With PBEsol, we obtain for YTiHfIr2 (I-4m2) a resistivity at 300 K of 54.1 μΩ cm.
Calculations on monoclinic Mg2TiTaN4 (P2/m, #10) with PBEsol yield a resistivity at 300 K of 40.7 μΩ cm.